First-principles data

[r2SCAN] LuNiOsSi2 (I-4m2): room-temperature resistivity = 17.6 micro-ohm cm
[r2SCAN] PtGaO2 (R-3m): room-temperature resistivity = 6.0 micro-ohm cm
[r2SCAN] ZrNiPt2 (P4/mmm): room-temperature resistivity = 13.0 micro-ohm cm
[r2SCAN] LiSr2PdH5 (Pmmm): room-temperature resistivity = 53.8 micro-ohm cm
[r2SCAN] AuPbBi (P4/nmm): room-temperature resistivity = 22.3 micro-ohm cm
[r2SCAN] Zr2SiTe2 (R-3m): room-temperature resistivity = 26.3 micro-ohm cm
[r2SCAN] CaZnSn (P63mc): room-temperature resistivity = 38.1 micro-ohm cm
[r2SCAN] BaAg2GeSi (I4mm): room-temperature resistivity = 17.7 micro-ohm cm
[r2SCAN] LiNiSb (F-43m): room-temperature resistivity = 8.7 micro-ohm cm
[PBEsol] Ti4InC2S (P-6m2): room-temperature resistivity = 17.1 micro-ohm cm
[PBEsol] ZrTiN2 (P4/mmm): room-temperature resistivity = 19.5 micro-ohm cm
[r2SCAN] D03 YMg3 (Fm-3m): room-temperature resistivity = 13.7 micro-ohm cm
[r2SCAN] Cu3Au-type HfPt3: room-temperature resistivity = 7.1 micro-ohm cm
[r2SCAN] LiSn3 (I4/mmm): room-temperature resistivity = 33.5 micro-ohm cm
[PBEsol] Sc3AuBe3Si2 (P-62m): room-temperature resistivity = 17.2 micro-ohm cm
[r2SCAN] SrGeH (Cmcm): room-temperature resistivity = 45.3 micro-ohm cm
[r2SCAN] Ac2Ir2I (P63/mmc): room-temperature resistivity = 167.8 micro-ohm cm
[PBEsol] La2ScBi3Te2 (I4/mmm): room-temperature resistivity = 16.0 micro-ohm cm
[r2SCAN] Sc3PbC (Pm-3m): room-temperature resistivity = 25.8 micro-ohm cm
[r2SCAN] ScRu2Sn (Fm-3m): room-temperature resistivity = 31.9 micro-ohm cm
[PBEsol] Os2TiAl (Fm-3m): room-temperature resistivity = 16.1 micro-ohm cm
[PBEsol] LiN2 (P63/mmc): room-temperature resistivity = 29.6 micro-ohm cm
[r2SCAN] ThB6 (Pm-3m): room-temperature resistivity = 6.7 micro-ohm cm
[r2SCAN] LiMgBe4 (F-43m): room-temperature resistivity = 6.9 micro-ohm cm